DFT results

At the r²SCAN+rVV10 level, monoclinic PtSe3SnTe3Zr [Cm] (+2.4% biaxial strain in the (100) plane, other dimensions held) shows a D(E) averaged from about 0.4 eV below to about 0.4 eV above EF of 0.189 states/eV per atom. At the rVV10 level, triclinic C24H12Cl4N4O2S8 [P-1] (at 2 GPa) shows a D(E) averaged from about 0.4 eV below to about 0.4 eV above EF of 0.074 states/eV per atom. At the DFT-HSE06 level, monoclinic As3Mg2Ni10P [C2] (+3% biaxial strain in the (010) plane) shows a D(E) averaged from about 0.4 eV below to about 0.4 eV above EF of 0.399 states/eV per atom, an energy relative to the unstrained structure of 12.57 meV/atom and a mean in-plane stress σ∥ (positive = tensile) of 4.992 GPa. According to SG4, orthorhombic C4S2Sc8SeTe [Imm2] has a D(E) averaged from about 0.4 eV below to about 0.4 eV above EF of 0.177 states/eV per atom. At the vdW-DF-cx level, trigonal Ag2P4Pb3Zn2 [P-3m1] (on the lattice of Ca3Ag2Zn2P4) shows a D(E) averaged from about 0.4 eV below to about 0.4 eV above EF of 0.136 states/eV per atom. According to WC, PdAgCuS4 [Imma] (at 3 GPa) (remark: doubtful: the average over energy may be far from the value at the Fermi level itself, and can even change the other way) has a D(E) averaged from about 0.4 eV below to about 0.4 eV above EF of 0.482 states/eV per atom. At the DFT (LDA) level, rhombohedral O12OsY6 [R-3] shows a D(E) averaged from about 0.4 eV below to about 0.4 eV above EF of 0.235 states/eV per atom, a spin polarisation of the electronic states near the Fermi level of 78.21 % and a largest single-site spin moment (m_max) of 0.852 Bohr magnetons. At the r²SCAN+D3(BJ)+SOC level, orthorhombic S4Se4TaW3 [Imm2] shows a D(E) averaged from about 0.4 eV below to about 0.4 eV above EF of 0.262 states/eV per atom.